Calculated properties

compound; symmetry; case; method; remark; result
In-Ga-Zn oxide (amorphous, 3:2:1 metal atomic ratio); -; "H atom (neighbours Ga at 1.78 Å (which has 4 O), In at 1.85 Å (5 O); nearest O at 2.32 and 2.47 Å) at an O vacancy holding two H (charge 0; as two H on metals; the missing O was bonded to 2 In, 1 Ga and 1 Zn; nearest metals Zn at 1.7 Å, Ga at 2.0 Å, In at 2.8 Å, In at 2.8 Å and In at 3.2 Å)"; HSE06 on r²SCAN geometries; "such values missed their lab check, which had only other elements; a learned potential made the glass; includes a lasting rearrangement of the glass"; "²H quadrupole coupling C_Q (eQV_zz/h) 0.072 MHz; quadrupolar asymmetry parameter ηQ 0.12"
Si-substituted Hf0.75Zr0.25O2 with the tetragonal P42/nmc structure and an Si cation fraction of 6.25%; -; stress-free, one quasi-random Hf23Zr7Si2O64 cell; HSE06 on r²SCAN+rVV10 geometries; "not checked against measurements; the tetragonal cell is distorted, and is tetragonal only on average"; calculated electronic band gap (counting any defect levels) 5.99 eV
rutile tin dioxide; -; In_Sn–N_O, charge +3, spin 1/2, about C1 symmetry, nucleus: O with 1 N at 1.34 Å and 2 Sn at 2.16 to 2.35 Å, 1.34 Å from the atom with the most spin; PBEsol on HSE06 geometries; -; "isotropic ¹⁷O HFCC -11.5 MHz; anisotropic part b of the ¹⁷O hyperfine interaction (A∥ = a_iso + 2b) -36.0 MHz; eQV_zz/h at the ¹⁷O nucleus -10.5 MHz; atomic spin population (Voronoi partitioning) 0.214 electrons"
c-boron arsenide; -; Si_B–H_i, charge 0, atom: As with 3 B at 2.07 Å and 1 Si at 2.43 Å, 2.4 Å from the defect; PBEsol ΔSCF on r²SCAN geometries; "such values missed their lab check; one k-point can split like atoms by about 0.3 eV"; As 3d core-level shift (CLS) referenced to the ideal bulk crystal -0.33 eV
gas-phase protolysis Mo(CH2CHCH2)Cp(CO)2 + HN(CH3)2 → Mo(N(CH3)2)Cp(CO)2 + CH3CHCH2; -; -; transition-state theory with Eckart tunneling on r²SCAN-D4//ωB97X-D3(BJ); the same calculation in ωB97M-V missed its lab check on rates; "log₁₀ of the rate coefficient in cm³ molecule⁻¹ s⁻¹ at 100 °C in the high-pressure limit -26.3; log₁₀ of the rate coefficient in cm³ molecule⁻¹ s⁻¹ at 200 °C in the high-pressure limit -24.0; log₁₀ of the rate coefficient in cm³ molecule⁻¹ s⁻¹ at 300 °C in the high-pressure limit -22.4; log₁₀ of the rate coefficient in cm³ molecule⁻¹ s⁻¹ at 400 °C in the high-pressure limit -21.2"
one Ti atom on free-standing monolayer h-BN with a single B vacancy, at 6% biaxial tension; -; -; r²SCAN+rVV10; this method missed its lab check; "most favourable site energy, adatom on the perfect sheet taken as zero -10.83 eV; ΔETS for passing through the sheet (ref. adatom on pristine sheet) -10.61 eV"
amorphous Ga-Zn oxide (Ga:Zn = 5:1); -; "Ga atom (bonded to 6 O; 3.70 Å from the defect) at an O vacancy with one H 2.0 Å away (charge -1; as H on metal; the missing O was bonded to 3 Ga; the metals nearest to the vacant site are Ga at 1.2 Å, Ga at 1.5 Å, Ga at 2.9 Å, Ga at 3.3 Å and Ga at 3.5 Å)"; LAK on r²SCAN geometries; "such values missed their lab check; a learned potential made the glass; metals trap two of the electrons; includes a lasting rearrangement of the glass"; ⁷¹Ga QCC (C_Q) -18.9 MHz
α-cristobalite SiO2(101) at a hydroxyl coverage of 4.9 nm⁻² (one OH per silanol Si); -; "reaction Y-O-H* + LaCp3 → Y-O-La(C5H5)2* + CpH (next cycle's ligand exchange; following O-H* + YCp3 → O-Y(C5H5)2* + CpH and then O-Y(C5H5)2* + H2O → O-Y(C5H5)(OH)* + CpH and then O-Y(C5H5)(OH)* + H2O → O-Y(OH)2* + CpH; the grafted Y is bonded to three O and one OH of the surface), 1.63 nm² cell"; RPBE//r²SCAN+rVV10; "not checked against measurements; a surface group had already gained or lost an atom, unlike in the equation; the starting fragment isn't quite the equation's"; "binding energy of the reactant to the surface (negative if bound) -0.45 eV; ΔE_rxn (separated reactants → separated products) 0.29 eV; net energy change from isolated reactants to isolated products at the most favorable site examined -0.40 eV; energy change on going from infinitely separated reactants to surface-bound products, before any desorb 0.22 eV; desorption energy of the gas-phase product 0.07 eV"
o-phase Hf0.5Zr0.5O2(100) on an amorphous SiO2 layer; -; "added Al atom (bonded to 5 O at 1.81 to 1.87 Å; 1.9 Å into the orthorhombic Hf0.5Zr0.5O2 from the interface) at an O vacancy with 2 Al in place of Zr and Hf beside it (charge 0; 1.2 Å into the orthorhombic Hf0.5Zr0.5O2 from the interface) in a stack"; HSE; "one small model of the interface; the alloy is an ordered stand-in"; ground-state intrinsic atomic orbital (IAO) charge on the aluminum atom 1.23 e
the aqueous equilibrium [Sn(C3H2O4)(H2O)2] ⇌ [Sn(C3H2O4)(OH)]⁻ + H2O + H⁺; -; ligand, in any protonation state: malonate; r²SCAN-D4/SMD//B3LYP-D4 with 12 explicit outer waters; "the same calculation in ωB97M-V/SMD missed its lab check; the method's mean absolute error on like measurements is 2.6 log units"; −log Ka at 25 °C 4.9
aqueous conversion of [Pb(C3H4N2)2(H2O)2]²⁺ (distorted seesaw, singlet, ligand bound by 2 ring N, protonated at ring N ×2) to [Pb(C3H4N2)2(H2O)]²⁺ (trigonal pyramidal, singlet, ligand bound by 2 ring N, protonated at ring N ×2); -; "balanced by liquid water; ligand, in any protonation state: imidazole"; r²SCAN-D4/SMD//B3LYP-D4 with no outer waters; not checked against measurements; Gibbs energy change under standard-state conditions at 25 °C 0.5 kJ/mol
amorphous In-Ga oxide (In:Ga = 1:2); -; O atom (bonded to 3 Ga at 1.86 to 2.00 Å), defect-free, quenched sample 5; HSE06 on r²SCAN geometries; "such values missed their lab check; a learned potential made the glass"; ¹⁷O C_Q 4.23 MHz
cubic gallium arsenide; -; O_As–Si_Ga, charge -1, spin 1/2, about Cs symmetry, nucleus: As with 4 Ga at 2.43 to 2.55 Å, 2.55 Å from the atom with the most spin, mean of 2 alike; PBEsol on HSE06 geometries; "this charge is never the stable one; not a gapped ground state in this method"; "CQ(⁷⁵As) -23.0 MHz; atomic spin population (Voronoi partitioning) 0.024 electrons"
hydroxylated monoclinic HfO2 (-111) facet with 2.3 terminal OH and 2.3 μ-OH groups per nm²; -; Ti atom (bonded to 4 O, and to 2 O of the surface) of intact adsorbed Ti(OiPr)4, coverage 0.57 per nm²; r²SCAN ΔSCF on r²SCAN+rVV10 geometries; "not checked against measurements; less sure for a transition metal in a compound"; "core-level Ti 2p3/2 binding-energy shift (relative to Ti bonded to 4 O in gaseous Ti(OiPr)4) 0.28 eV; initial-state part of the Ti 2p3/2 shift (relative to Ti bonded to 4 O in gaseous Ti(OiPr)4) 1.50 eV; final-state (screening) part of the Ti 2p3/2 shift (relative to Ti bonded to 4 O in gaseous Ti(OiPr)4) -1.22 eV"
GaMe3 adsorbed on β-Si3N4(0001) with 6.0 Si-H and 6.0 NH per nm²; -; coverage 0.67 per nm², intact; RPBE-D3//r²SCAN+rVV10; not checked against measurements; binding energy to the surface (negative if bound) -0.65 eV
monoclinic zirconium dioxide; P21/c; N_O–Sr_Zr, charge +2, spin 1/2, on the O site with 3 Zr at a mean 2.09 Å, about C1 symmetry, nucleus: Zr with 7 O at 2.01 to 2.35 Å, 3.15 Å from the atom with the most spin; DD-PBE0 on HSE06 geometries; -; "CQ(⁹¹Zr) -38.5 MHz; atomic spin population (Voronoi partitioning) 0.010 electrons"
antiferrodistortive STO; -; point defect Ag_Ti, charge -1, spin 1, about C1 symmetry, nucleus: O with 2 Ti at 1.93 to 1.98 Å and 2 Sr at 2.61 to 2.67 Å, 5.85 Å from the atom with the most spin, mean of 2 alike; r²SCAN on HSE06 geometries; some of the distortion may be the host's own; "eQV_zz/h at the ¹⁷O nucleus -0.92 MHz; atomic spin population (Voronoi partitioning) 0.014 electrons"
indium zinc oxide (amorphous, 2 In per 1 Zn); -; "O atom (bonded to 1 In and 2 Zn; 1.71 Å from the defect) at interstitial H (charge +1; as a hydroxyl; nearest metals Zn at 2.5 Å, In at 2.6 Å, In at 2.6 Å, Zn at 2.7 Å and In at 2.8 Å)"; r²SCAN; "not checked against measurements; a learned potential made the glass; without the cell's charged background, about 0.2 eV higher per unit of positive charge; with the core hole its sign may differ"; "initial-state ΔBE(O 1s) vs. the O mean in the defect-free film 0.07 eV; initial-state oxygen 1s core-electron binding energy minus that of the same atom without the defect 0.34 eV"
(2×1)-O on Mo(110), 0.5 ML, threefold hollow adsorption; -; band of the symmetric Si-C stretch of CH3 bonded to Si (one mode per cell) at the reacting site after the step SiMe3(NMe2) → SiMe3* + NMe2*, 1.1 nm² cell; rev-vdW-DF2; the product may have lower forms; average bond length for the stretching mode 1.872 Å
amorphous HfO2 between W(110) electrodes with 6.2 more O per nm²; -; "added Al atom (bonded to 1 O at 1.82 Å and 7 W at 2.65 to 3.05 Å; in the electrode's outer plane) at Al on W's site (in the electrode's outer plane) in a stack"; r²SCAN; "one small model of the interface; the stack has a lower, rebuilt form"; Bader charge on Al in the ground state 1.84 e
dissociation of adsorbed SiH2Cl2 into adsorbed SiHCl2 and H on CO-precovered Ni/Si-terminated NiSi(111) (8.6 CO/nm²); -; 1.16 nm² cell; r²SCAN+rVV10//rev-vdW-DF2; "the same calculation in rev-vdW-DF2 missed its lab check on clean surfaces' barriers; the barrier may be too high, as the path starts above the reactants' lowest state"; "transition-state energy referenced to the vapour-phase reactant 1.04 eV; transition-state destabilisation relative to the clean surface, both energies referenced to the gas (positive = less stable) 1.30 eV"
Si(100)-(2×1), with one NH2 and one H on each dimer, and every NH2 on the same side of the row; -; "C atom (bonded to 3 H and C; one of 2 alike) of intact adsorbed AlMe2(OiPr), coverage 0.85 per nm²"; HSE06 ΔSCF on r²SCAN+rVV10 geometries; its lab check passed, but had no case like this; binding energy Eb of the carbon 1s level with respect to the vacuum level of the surface without adsorbates (calibrated to one measured line) 288.80 eV
Ge(100)-p(2×2) (clean, buckled dimers); -; "surface Ge atom (bonded to 3 Ge, and to C of the adsorbate; 0.5 Å below the adsorbate-free surface's top heavy atom) beside intact adsorbed acetone, coverage 0.78 per nm²"; r²SCAN ΔSCF on r²SCAN+rVV10 geometries; a 3p hole stands in for the 3d one; "binding energy Eb of the germanium 3d5/2 level with respect to the vacuum level of the surface without adsorbates (calibrated to one measured line) 33.60 eV; Ge 3d5/2 core-level shift with respect to the substrate line -0.20 eV; Ge 3d5/2 initial-state shift vs. the substrate line -0.23 eV; final-state component of the Ge 3d5/2 CLS (referenced to the substrate line) 0.03 eV"
shorted capacitor of polar (Pca21) ZrO2 (001) on Ti-ended TiN(111) and under Mo(110); -; 8 cation planes thick, rock-salt TiN and bcc Mo strained to fit the film, abrupt single-domain model, polarization counted from cubic fluorite, polarized away from the top interface; r²SCAN+rVV10; "not checked against measurements; a band edge is near the Fermi level in r2SCAN+rVV10, so carriers may spill into the film"; out-of-plane polarization ratio P_mid-film/P_bulk 74 %
GeTe (germanium telluride); R3m; polar rhombohedral structure, in uniaxial strain normal to (10-10), lateral lattice held; HSE06 on r²SCAN geometries; on a coarse k-mesh that may miss the band edges; energy gap Eg at the strain of maximum r2SCAN stress 1.00 eV
ScAl7N8; Cm; interstitial Ta, an ordered alloy; DD-RSH-CAM; "a lower state may be missing; not converged with the cell's size; spin-orbit coupling matters here, and is left out; less sure for a partly filled d or f shell; this method missed its lab check"; "donor ionization energy (+1/0) 1.61 eV; acceptor ionization energy (0/-1) 5.02 eV; (0/-1) defect level below the bottom of the conduction band 0.98 eV"
In-Ga-Zn oxide (amorphous, 5:1:6 metal atomic ratio); -; "O atom (bonded to 2 In and 2 Zn; 2.45 Å from the defect) at interstitial H (charge +1; as a hydroxyl; nearest metals Zn at 2.5 Å, Zn at 2.5 Å, Zn at 2.5 Å, Zn at 2.6 Å and Zn at 2.8 Å)"; r²SCAN; "not checked against measurements; a learned potential made the glass; includes a lasting rearrangement of the glass; without the cell's charged background, about 0.2 eV higher per unit of positive charge; with the core hole its sign may differ"; "initial-state ΔBE(O 1s) vs. the O mean in the defect-free film -0.06 eV; initial-state oxygen 1s core-electron binding energy minus that of the same atom without the defect 0.02 eV"
reaction of HF with SiF3–NHSi(CH3)3 (model compound for SiCN) that cleaves the Si–N linkage in aqueous solution; -; 3 further explicit waters, etchant at 1 mol/L, associative path; LC-ωPBE-D3(BJ)/SMD//B3LYP-D4; "this method missed its lab check; ωB97M-V's Si-N barriers are far below those from measured etch rates"; "Gibbs free energy barrier at 25 °C (largest rise from the reactants or any preceding minimum) 70.0 kJ/mol; log10 of the Eyring rate constant per bond (s⁻¹) at 25 °C and 1 M etchant 0.5"
the sublimation Mg2(C9H21Si2)4(s) → Mg2(C9H21Si2)4(g) (C9H21Si2 has SMILES C[Si](C)(C)C=C[CH-][Si](C)(C)C); -; molecular crystal, space group P21, 2 formula units per primitive cell; PBE0-D4//rev-vdW-DF2; the same calculation in rev-vdW-DF2 missed its lab check on differences between like compounds; "static-lattice sublimation energy 175.0 kJ/mol; ΔH_subl at 298 K (est., static energy less 2RT) 170.1 kJ/mol; D4 contribution to ΔE_sub (static) 214.1 kJ/mol"
amorphous SiO2/amorphous InGaZnO4 heterostructure; -; "Ga atom (bonded to 4 O at 1.82 to 1.90 Å; 3.8 Å from the defect's centre; 2.8 Å into the amorphous InGaZnO4 from the interface) at interstitial O (charge 0; 6.2 Å into the amorphous InGaZnO4 from the interface) in a stack"; HSE06 ΔSCF; "atoms' shifts narrowly missed their lab check; one small model of the interface; includes a wider rearrangement of the stack; atoms move off their sites"; Ga 2p CLS vs. mean BE inside defect-free a-InGaZnO4 -0.04 eV
Ga2O3 (amorphous); -; O atom (bonded to 3 Ga at 1.86 to 1.93 Å) (the higher in coupling of 2 such), defect-free, quenched sample 6; r²SCAN; "such values missed their lab check; a learned potential made the glass"; "¹⁷O C_Q 6.58 MHz; quadrupolar asymmetry parameter ηQ 0.19"
gas-phase dissociative electron attachment e⁻ + AlMe2(iPr-amd) → AlMe(iPr-amd)⁻ + CH3; -; iPr-amd: N,N'-diisopropylacetamidinato; ωB97M-V//ωB97X-D3(BJ); not checked against measurements; thermochemical onset at 0 K 3.33 eV